We ran G0W0@ωB97X-D3(BJ)//ωB97X-D3(BJ) on gaseous nBuSH (name: 1-butanethiol) (remark: not checked against measurements) and found that its binding energy of the occupied level numbered 11 from the HOMO, degenerate sets counted once is 20.5 eV, its binding energy of the occupied level numbered 12 from the HOMO, degenerate sets counted once is 22.2 eV, its binding energy of the occupied level numbered 13 from the HOMO, degenerate sets counted once is 24.3 eV and its binding energy of the occupied level numbered 14 from the HOMO, degenerate sets counted once is 25.6 eV.